Within DFT-PBEsol, orthorhombic Mg2N3P (Cmc2_1) (+1.2% biaxial strain in the (100) plane) is found to have an electron effective mass of 0.38 m0.
Within TASK, triclinic As7InO12 (P1) (remark: doubtful) is found to have an electron effective mass of 1.69 m0.
Within HSEsol, trigonal Na2P2Th (P-3m1) is found to have an electron effective mass of 0.55 m0.
Within SG4, Pb2Cd2SnSe5 (P-1) (at 1 GPa) is found to have an electron effective mass of 0.30 m0.
trigonal Sb4SiTe7 (P-3m1) was studied in DFT-r2SCAN (remark: doubtful: the gap is so narrow that the bands may be inverted), where its electron effective mass equals 0.11 m0.
When CSi (phase not stated) at ambient pressure is measured, the electron mass is 0.6 m_e (mean value). Within DFT-r2SCAN, 21R-CSi (at 2 GPa) is found to have an electron effective mass of 0.49 m0.
monoclinic CdPbSSe (Cm) (on the lattice of PbHgSSe) was studied in DFT-r2SCAN, where its electron effective mass equals 0.23 m0.
trigonal BiGeLiSe3 (P3m1) was studied in rev-vdW-DF2, where its electron effective mass equals 0.26 m0.
In experiments on As2Se3 (phase not stated), the electron mass is 0.36 m_e. Within HSE06+D3, monoclinic As2Se3 (C2/m) is found to have an electron effective mass of 0.16 m0.
Na2AuGaF6 (C2/m) (-1% biaxial strain in the (100) plane) was studied in DFT-HSE06, where its electron effective mass equals 0.80 m0.
rhombohedral Cd4PbSe5 (R3m) (on the lattice of PbCd4S5) was studied in DFT-r2SCAN (remark: doubtful), where its electron effective mass equals 0.21 m0.
orthorhombic Ge2Pd3SiTi3 (Imm2) was studied in DFT-r2SCAN (remark: doubtful), where its electron effective mass equals 1.18 m0.
C18H12N2S2 (C2) was studied in GLLB-SC, where its electron effective mass equals 2.95 m0.
triclinic C14H12N2S4 (P-1) (at 2 GPa) was studied in TASK (remark: doubtful), where its electron effective mass equals 2.23 m0.
Within HSE06+D3(BJ), C5H8N4O4 (Cc) (at 4 GPa) is found to have an electron effective mass of 3.35 m0.
ScInN2 (P3m1) (-1.2% uniaxial strain along [0001]) was studied in r²SCAN+rVV10, where its electron effective mass equals 0.21 m0.